DFT results

Calculations on a substitutional tantalum atom in c-Si (charge 0, spin 1/2, about D2d symmetry, nucleus: Si with 4 Si at 2.36 Å, 8.04 Å from the atom with the most spin, mean of 8 alike) with DD-PBE0 on HSE06 geometries (remark: the isotropic part lacks core polarization) yield a ²⁹Si isotropic hyperfine coupling constant of -1.71 MHz and a ²⁹Si anisotropic HFCC A_aniso (A∥ = A_iso + 2A_aniso) of -0.08 MHz.